Calculated properties

r2SCAN+rVV10 gives initially bare m-HfO2(-111) after substitution of 1.5 O/nm² by 2 F per O removed (1.31 nm² cell) a N_broken (back bonds, per cell) of 0.0.
GGA-PBEsol predicts that Cl at the coincidence interface of Rh(111) with Ti(0001) (one solute atom per 1.00 nm², matched at 16:13 surface cells, rotated by 13.9°, Ti strained by 1.6% and 1.6%) (remark: the same calculation in r2SCAN missed its lab check; an idealized interface, with no sites tried inside the Ti; a lower, rearranged form isn't counted; the conductor would break within itself first) has a Rice-Wang change in work of separation per solute atom, solute on the Rh fracture surface (negative if embrittling) of -3.97 eV.
transition-state theory on rev-vdW-DF2//r2SCAN+rVV10 gives the reaction RuO4 → RuO4* (in which the surface's Si-N bond parts) at a full inhibitor layer of octylphosphonic acid (bound by OctPO3H2 + NH2* → PC8H18O3* + NH3; 4.3 per nm²) on amorphous Si3N4 with 4.3 NH2 and 4.3 NH per nm² (1.16 nm² cell, gas at 10 Pa) (remark: not checked against measurements; from a constrained structure, not a true saddle; its edge-sharing tetrahedra may be unusually reactive; one patch of a glass that a learned potential made; the slab has a lower form; with estimated vibrations) a log k (base 10, k in s⁻¹) for the surface reaction from the adsorbed state at 250 °C of -39.5.
rev-vdW-DF2 gives CH3C(CH)CH3* on γ-TiAl(110) with Al termination a shortest interfacial C–Al bond, adsorbate C to surface Al of 2.13 angstrom, a shortest interfacial C–Ti bond, adsorbate C to surface Ti of 2.22 angstrom, a shortest interfacial H–Ti bond, adsorbate H to surface Ti of 1.87 angstrom, a d(C–H) in the adsorbate of 1.17 angstrom and a longest C–C bond in the adsorbed species of 1.52 angstrom.
ωB97M-V/SMD//B3LYP-D4 gives the fifth transition state in the aqueous cleavage of the Si-O bond of SiF3-OSi(OH)3 (a cluster model of SiO2) by H3PO4 (3 further explicit waters, etchant at 1 mol/L, associative path; at this point: Si-O breaks) a Wiberg bond index of the Si–O bond to the leaving group of 0.09, an IAO charge on the central Si atom of 1.99 e and a leaving O atom charge (IAO) of -0.88 e.
r2SCAN+rVV10 gives the reaction [C2F3O2]* + MoO2Cl2 → Cl* + [C2F3O2]MoO2Cl* at a full inhibitor layer of CF3COOH (bound by CF3COOH → C2O2F3* + ½ H2; 5.6 per nm²), less one molecule per cell, on bare TiN(100) (1.78 nm² cell) (remark: not checked against measurements) a reaction energy with the products still adsorbed, referenced to the separated reactants of 0.59 eV.
harmonic transition-state theory on rev-vdW-DF2 gives N(CH3)2* + N2H4* → HN(CH3)2* + NH2NH* on Mo(110) (remark: this method missed its lab check on barriers) a 200 °C forward rate constant per site at unit coverages, log10(k/s⁻¹) of 7.6, a 300 °C forward rate constant per site at unit coverages, log10(k/s⁻¹) of 8.5, a 400 °C forward rate constant per site at unit coverages, log10(k/s⁻¹) of 9.1 and a base-10 logarithm of the per-site reverse rate constant in s⁻¹ at 300 °C and unit coverages of 4.5.
HSE predicts that the P–vacancy complex (P_Ge–V_Si) in zinc-blende Si0.5Ge0.5 [F-43m, no. 216] (an ordered alloy, charge -1, spin 1, about C3v symmetry, nucleus: Si with 4 Ge at 2.40 to 2.41 Å, 2.41 Å from the atom with the most spin, mean of 3 alike) (remark: the ground state is unsure; the isotropic part lacks core polarization) has a ²⁹Si isotropic hyperfine coupling constant of -2.65 MHz and a b(²⁹Si) (A∥ = a + 2b) of -1.10 MHz.
rev-vdW-DF2 gives the CsCl-type RuSi(110) slab with one I-for-Ru substitution 4.2 Å below its Ru/Si-terminated surface (remark: this method missed its lab check on pure metals) a substitution energy ΔE_sub (I source: HI gas minus 0.5 H2, Ru sink: solid Ru) of 7.19 eV.
scalar-relativistic ωB97M-V predicts that a free pair of neutral yttrium and lanthanum atoms (lowest electronic state found, classical scattering by the repulsive part of the potential, by centre-of-mass energy) (remark: not checked against measurements) has a diffusion cross-section Q⁽¹⁾ at E = 100 eV of 5.71 Å², a diffusion cross-section Q⁽¹⁾ at E = 300 eV of 3.57 Å², a diffusion cross-section Q⁽¹⁾ at E = 1000 eV of 1.92 Å² and a diffusion cross-section Q⁽¹⁾ at E = 3000 eV of 1.03 Å².
r2SCAN ΔSCF gives a Hf atom (bonded to 6 O at 2.01 to 2.36 Å and 1 Ru at 2.86 Å; 2.7 Å into the amorphous HfO2 from the electrode's outer plane) in a stack of amorphous HfO2 sandwiched between two Ru(0001) electrodes (remark: atoms' shifts narrowly missed their lab check; one small model of the interface; the stack has a lower, rebuilt form; the oxide's binding energies are probably too high) a Hf 4f BE shift vs. HfF4(g) (solid from EF, gas from E_vac) of -9.24 eV.
DD-PBE0 + transition-state theory with r2SCAN prefactors predicts that H_i defect in amorphous In-Zn oxide, cation ratio In:Zn = 5:1 (174-atom sample no. 1) (remark: a learned potential made the glass; the activation energy is too high, to judge by measurements) has an activation energy Ea for diffusion of the defect with charge +1 between 100 and 400 °C of 1.09 eV and a base-10 logarithm of the diffusivity prefactor D0 in cm²/s in the +1 charge state, 100–400 °C of -2.4.
ωB97X-D3(BJ) gives gaseous Si(NH2)(OMe)⁺ (doublet, cation of: amido(methoxo)silicon) a net atomic charge of silicon in the Hirshfeld scheme of 0.77 e, a Hirshfeld group charge q(NH2) of the amido ligand of 0.14 e, a methoxo ligand charge (Hirshfeld) of 0.09 e, a Hirshfeld spin population on the Si atom of 0.75, a Hirshfeld ρ_spin(NH2) of 0.10 and a Hirshfeld spin population on the methoxy ligand of 0.15.
r2SCAN on HSE06 geometries gives substitutional Ni on the Si site in 4H-SiC (4H polytype, charge -1, spin 3/2, on the hexagonal site of Si, about C3v symmetry, nucleus: C with 3 Si at 1.85 Å and 1 Ni at 1.98 Å, 1.98 Å from the atom with the most spin, mean of 3 alike) (remark: in a test radical the isotropic part was over 25% off the all-electron value) an isotropic ¹³C hyperfine coupling constant of 18.4 MHz and an anisotropic ¹³C HFC A_aniso (A∥ = A_iso + 2A_aniso) of 6.41 MHz.
ωB97M-V/SMD//B3LYP-D4 predicts that the second transition state in the aqueous cleavage of the Si-O bond of Si(SiH3)3-OH (a cluster model of silicon) by F⁻ (3 further explicit waters, etchant at 1 mol/L, associative path; at this point: Si-O breaks and 2 H transfers) has a Wiberg bond index of the Si–O bond to the leaving group of 0.14, an IAO charge on the central Si atom of 0.55 e and a leaving O atom charge (IAO) of -0.80 e.
scalar-relativistic PBE0 predicts that a free pair of neutral hydrogen and lead atoms (lowest electronic state found, head-on collision, by centre-of-mass energy) (remark: not checked against measurements) has a minimum internuclear distance at a collision energy of 300 eV of 0.3871 angstrom, a minimum internuclear distance at a collision energy of 1000 eV of 0.2305 angstrom and a minimum internuclear distance at a collision energy of 3000 eV of 0.1341 angstrom.
transition-state theory on ωB97M-V//r2SCAN+rVV10 gives the reaction [C6H5N]H* + Mo(NtBu)2(NMe2)2 → [C6H5N]Mo(NtBu)2(NMe2)* + HNMe2 (Mo(NtBu)2(NMe2)2 = bis(tert-butylimido)bis(dimethylamido)molybdenum) at a full inhibitor layer of aniline (bound by aniline + OH* → C6H6N* + H2O; 4.5 per nm²), less one molecule per cell, on amorphous Al2O3 surface bearing 7.2 OH groups per nm² (1.11 nm² cell, gas at 10 Pa) (remark: not checked against measurements; crowded by its periodic images; one patch of a glass that a learned potential made; the slab has a lower form; with estimated vibrations) a log10(net TOF / s⁻¹) at 150 °C, without competing reactions of -23.7, a log10(net TOF / s⁻¹) at 250 °C, without competing reactions of -20.2 and a log10(net TOF / s⁻¹) at 350 °C, without competing reactions of -17.9.
rev-vdW-DF2 gives substitutional defect (CH)_S in an unsupported 2H-WS2 monolayer (remark: a carrier spreads over the cell; a lower bound, as the guest's own compounds aren't counted; not checked against measurements) a neutral-defect formation energy (tungsten-rich, C from graphite, H from gaseous H2) of 1.24 eV and a neutral-defect formation energy (sulfur-rich, C from graphite, H from gaseous H2) of 2.48 eV.
r²SCAN predicts that an In atom (bonded to 4 O; to 5 O without the defect; 2.06 Å from the defect) at an O vacancy (charge 0; the missing O was bonded to 1 In, 1 Ga and 1 Zn; nearest metals Ga at 1.5 Å, Zn at 1.7 Å, In at 2.1 Å, Ga at 2.8 Å and Ga at 3.3 Å) in a-InGaZnO4 at a low density of 5.53 g/cm³ (remark: such values missed their lab check, which had only other elements; a learned potential made the glass) has a ¹¹⁵In NQCC (C_Q) of 167 MHz and an EFG asymmetry parameter η of 0.11.
HISS gives oxygen vacancy in amorphous indium–gallium–zinc oxide (In:Ga:Zn atomic ratio 2:1:3) (162-atom sample no. 2) (remark: a learned potential made the glass; not checked against measurements) an energy of the conduction band minimum relative to the (+2/0) transition level, between each charge state's most favourable site of -0.07 eV.
r²SCAN predicts that Li on Ga's site next to Li on Ga's site in beta-Ga2O3 [C2/m] (in its lowest form at each charge) (remark: not checked against measurements) has an acceptor ionization energy (0/−) of 0.88 eV, a ∂(ε(0/-1) − E_VBM)/∂P of -8 meV/GPa and a pressure coefficient of the depth of the (0/-1) charge transition level below the conduction band edge of 53 meV/GPa.
r2SCAN+rVV10 gives a stack of α-In2Se3-type In2S3 (fourfold side up), α-In2Se3-type In2S3 (fourfold side down) and α-In2Se3-type In2S3 (fourfold side down) (bottom to top) in AcBbA BaAcB AbBcA stacking (sites lettered from the bottom, anions in capitals) (remark: not checked against measurements) a lattice constant (fixed at the monolayer value) of 3.868 angstrom and a magnitude of the electrostatic potential step across a lone α-In2Se3-type In2S3 layer on this lattice of 1.64 V.
r2SCAN+rVV10 gives a freestanding (011)-oriented Hf0.5Zr0.5O2 thin film 12 cation layers thick, cut from the ferroelectric orthorhombic Pca2_1 phase (polar axis c, Hf and Zr in alternate planes, with 1 × (F⁻ added on the positive face and O replaced by F on the negative face) per 37 Å² cell) (remark: not checked against measurements) an E_surf (mean of both faces, relative to the crystal and free HF and H2O at 0 K) of 1.2 J m⁻², an excess energy over the bulk monoclinic (P21/c) polymorph and free HF and H2O molecules at 0 K of 270.0 meV per cation, a bulk energy of the parent phase with respect to monoclinic P21/c bulk of 38.7 meV per cation and an E_vac(P+ face) − E_vac(P− face) of 2.18 eV.
r²SCAN gives an In atom (neighbours O at 2.05, 2.10, 2.10, 2.15 and 2.17 Å; nearest metal Ga at 3.00 Å) in amorphous In-Ga-Zn oxide (In:Ga:Zn = 5:1:3) (defect-free, quenched sample 3) (remark: not checked against measurements; a learned potential made the glass) an In 1s binding energy shift without final-state effects, relative to the In average in the defect-free film of -0.19 eV.
PBEsol on HSE06 geometries predicts that the vacancy–H complex (V_Mg–H_i) in rock-salt MgO (charge 0, spin 1/2, about C4v symmetry, nucleus: Mg with 6 O at 2.01 to 2.23 Å, 2.23 Å from the atom with the most spin) (remark: HSE06, which gave the structure, may spread the hole too far; the isotropic part lacks core polarization) has an isotropic HFCC of magnesium-25 of 2.74 MHz and an axial component b of the ²⁵Mg hyperfine tensor (A∥ = A_iso + 2b) of -0.48 MHz.
r2SCAN with half a core hole gives an O atom (neighbours In at 2.08 Å (which has 5 O), In at 2.09 Å (6 O), In at 2.21 Å (5 O); 3.61 Å from the defect) at an O vacancy (charge 0; the missing O was bonded to 3 In; nearest metals In at 1.9 Å, In at 2.4 Å, In at 3.1 Å, In at 3.7 Å and In at 3.8 Å) in amorphous In2O3 (1 eV broadening, energy scale calibrated to ZnO's measured peak) (remark: such values missed their lab check; a learned potential made the glass; the structure isn't a minimum in HSE06; it may ionize in a larger cell; includes a lasting rearrangement of the glass) a photon energy at which the O K-edge absorption cross section first reaches 0.25 Mb of 531.05 eV, a normalized first moment of the O K-edge XAS spectrum over 528–548 eV of 538.24 eV, an O K-edge XANES peak energy (peak 1 of 3) of 533.0 eV, a hν at the 2nd of 3 O K-edge absorption maxima of 536.8 eV and an energy position of peak 3 of 3 in the O K-edge absorption spectrum of 540.0 eV.
scalar-relativistic r2SCAN predicts that an isolated pair of neutral S and Ca atoms (lowest electronic state found, positive if the Ca end is positive) has an electric dipole moment at an internuclear distance of 0.45 Å of 4.83 D, an electric dipole moment at an internuclear distance of 0.5 Å of 4.99 D, an electric dipole moment at an internuclear distance of 0.6 Å of 4.61 D, an electric dipole moment at an internuclear distance of 0.7 Å of 1.87 D, an electric dipole moment at an internuclear distance of 0.8 Å of 2.07 D and an electric dipole moment at an internuclear distance of 0.9 Å of 1.80 D.
r2SCAN+rVV10 gives Fe-doped polar orthorhombic HfO2 (Pca2₁) with Fe on 12.5% of cation sites and charge-compensating vacancies on 3.12% of O sites (stress-free, one quasi-random Hf28Fe4O62 cell, uniform polarization reversal through the tetragonal structure) a mean displacement of the anion sublattice relative to the cation sublattice of 0.480 angstrom and an average effective charge carried by an anion during switching of -1.94 e.
rev-vdW-DF2 predicts that acac adsorbed on Si-terminated IrSi(011) (axes b < a < c) (acac: acetylacetonate) has a net adsorbate charge (Bader partitioning of the electron density) of -1.60 e, a Δφ on adsorption at 1.57 nm² per adsorbate of -0.22 eV and a highest harmonic wavenumber of the adsorbate of 3043 cm^-1.
HSE06 (relaxed in HSE06) predicts that interstitial hydrogen in amorphous indium gallium zinc oxide (In:Ga:Zn = 2:2:1) (168-atom sample no. 5) (remark: a learned potential made the glass; not checked against measurements; the RPA puts such levels lower in energy) has an E_CBM − ε(+1/-1) for the lowest-energy site at each q (hydride only at q = -1) of -0.83 eV and an energy of the conduction band minimum relative to the (+1/-1) transition level, between each charge state's most favourable site of -0.67 eV.
rev-vdW-DF2 gives monolayer puckered GeS (free-standing) containing Zn_Ge (remark: a lower bound, as the guest's own compounds aren't counted; not checked against measurements) an uncharged-defect formation energy (Ge-rich, μ_Zn from bulk hcp Zn) of -0.38 eV and an uncharged-defect formation energy (S-rich, μ_Zn from bulk hcp Zn) of -0.84 eV.
r²SCAN predicts that O at a substitutional site in diamond-cubic Ge [Fd-3m, no. 227] (at the measured lattice, charge 0, C2v symmetry, atom: the defect's O, with 2 Ge as neighbours) has an angle between two O–Ge bonds at the central oxygen atom of 142 °.